Formula, Symmetry, System, Theory, Remark, Result, expt.
Zr2MoRh, P4/mmm, -, r2SCAN+SOC, -, electronic density of states near the Fermi level (within about 0.4 eV) 0.778 states/eV per atom, -
Zr2Cu2P3, P-1, "neutral P interstitial, 28-atom cell", PBEsol, -, electronic density of states near the Fermi level (within about 0.4 eV) 0.354 states/eV per atom, -
Cs3ReO4, Imm2, "Ru substituting for Re, 1 in 4", DD-r2SCANH, -, computed maximum bandgap in the neighbourhood of the Fermi energy 3.748 eV; computed E_gap (HOMO-LUMO) 3.748 eV; total magnetic moment per cell 1 μ_B; maximum spin magnetic moment on a single atom 0.567 μ_B, -
Ga3Mn, #136, "(1 0 0) surface, 6.2 Å slab", HSE06, -, electronic density of states near the Fermi level (within about 0.2 eV) 0.422 states/eV per atom; spin polarization around the Fermi energy 16.67 %; maximum spin magnetic moment on a single atom 3.845 μ_B, -
NaLiSn2Br6, R3, "Bi substituting for Sn (site 1 of 2), 1 in 6", optPBE-vdW, -, total magnetic moment per cell 1 μ_B; maximum spin magnetic moment on a single atom 0.357 μ_B, -
A15 trimolybdenum silicide, -, "cadmium replacing silicon, 25% Cd doping", LDA, -, electronic density of states near the Fermi level (within about 0.4 eV) 0.482 states/eV per atom, -
Fe2Cs6O5, #8, "rubidium replacing cesium (18-fold site), 1 out of 12", GW (G₀W₀@r2SCAN), -, computed maximum bandgap in the neighbourhood of the Fermi energy 2.412 eV; computed E_gap (HOMO-LUMO) 2.412 eV, -
Ir3CoTi4As4, #215, -, r2SCAN+rVV10, -, reciprocal of the direction-averaged inverse hole effective mass 0.491 m_0, -
Ga2SrB2O7, #155, "aluminum replacing boron, 1 out of 8", DD-r2SCANH, -, computed maximum bandgap in the neighbourhood of the Fermi energy 7.870 eV; computed E_gap (HOMO-LUMO) 7.870 eV, -
Ta4Pt4Al3In, P-43m, -, r2SCAN+SOC, doubtful, reciprocal of the direction-averaged inverse hole effective mass 0.415 m_0, -
Pd6IrCo5, #8, dopants far apart, PBEsol, -, electronic density of states near the Fermi level (within about 0.4 eV) 1.140 states/eV per atom; spin polarization around the Fermi energy -38.54 %; total magnetic moment per cell 23.59 μ_B; maximum spin magnetic moment on a single atom 2.012 μ_B; energy change ΔE on forming the pair from isolated defects 0.308 eV, -
dinickel boride, #62, -, HSE12, -, computed band gap 0.0 eV, "Ni2B (I4/mcm): band gap = 0 eV (metallic, no gap)"
ordered CdS0.75Se0.125Te0.125, #160, "neutral cadmium-site vacancy (site 7 of 8), 48 atoms per supercell", HSE06, -, computed maximum bandgap in the neighbourhood of the Fermi energy 1.222 eV; computed E_gap (HOMO-LUMO) 0.000 eV, -
ordered ZnGeTe0.25Se0.75, #156, -, MACE-MPA-0 (machine-learned potential), -, volume per atom 22 Å^3/atom, -
Al2Si2O7, #12, -, MACE-MPA-0+D3(BJ) (machine-learned potential), without LO-TO splitting, highest-frequency Γ mode without LO–TO splitting 1238 cm⁻¹, -
Al3PdCa2, #194, "(10-10) surface, 4.8 Å slab", r²SCAN, -, WF 3.1 eV, -
SrNi2ZnF8, Cmmm, "(010) surface, 10.5 Å film", HSE06, -, net spin moment 0.3 μ_B/atom, -
Cr3MoNbC2, #8, -, WC, -, computed band gap 0.0 eV, -
L12 CuAu3, -, "nickel replacing gold, 1 out of 24", HSE06, -, electronic density of states near the Fermi level (within about 0.4 eV) 0.225 states/eV per atom, -
PdV2, #129, "(1 0 0) surface, 5.9 Å slab", r2SCAN+D3(BJ), doubtful, net spin moment 0.7 μ_B/atom, -
GaScY, #129, "(1 0 0) surface, 6.4 Å slab", r²SCAN, -, WF 3.2 eV, -
Ni5PdPtCo, #123, -, OFR2, -, electronic density of states near the Fermi level (within about 0.4 eV) 1.235 states/eV per atom; spin polarization around the Fermi energy -60.85 %; maximum spin magnetic moment on a single atom 1.975 μ_B, -
TaHfC2, #166, "titanium replacing hafnium, 1 out of 7", PBEsol, -, ΔE_sub 0.3 eV, -
Zn11AuSr, #2, "neutral zinc-site vacancy (next to 10 Zn), 26 atoms per supercell", SG4, -, electronic density of states near the Fermi level (within about 0.4 eV) 0.342 states/eV per atom, -
Li2MgSiSe3S, #8, -, HSE06, -, formation enthalpy -1.1 eV atom⁻¹, -
Al2Rh, #189, -, r2SCAN+SOC, -, volume per atom 14 Å^3/atom, -
Mg2Zn3SSe4, Cm, "(010) surface, 6.0 Å film", PBEsol, -, EA 3.5 eV, -
AuFe4V, #216, "neutral iron-site vacancy, 24 atoms per supercell", PBEsol+DMFT, -, largest long-lived d-shell local moment in the paramagnetic state 1.347 μ_B; highest instantaneous on-site magnetic moment of the d electrons 2.184 μ_B, -
ordered Sc0.5Al0.5N, #26, "mercury replacing aluminum, 1 out of 8", r²SCAN, doubtful: it includes the strain energy of another functional's geometry, ΔE_sub 6.4 eV, -
TaNb14Ir, Cmmm, "neutral Nb vacancy (site 6 of 6), 32-atom cell, from the pure elements", PET-MAD-S 1.6 (machine-learned potential), -, defect formation enthalpy ΔHf 2.7 eV, -
V9W2, C2/m, -, PBEsol, -, volume per atom 14 Å^3/atom, -
YPo, #225, -, PET-MAD-S 1.6 (machine-learned potential), -, elastic modulus C11 120.3 GPa; elastic modulus C12 15.35 GPa; elastic modulus C44 -2.41 GPa, -